Simulation summary

Q: What does HSE06 give for spinel cobalt orthosilicate (remark: the magnetic order is undecided)?
A: The net spin moment is 0.86 μB per atom.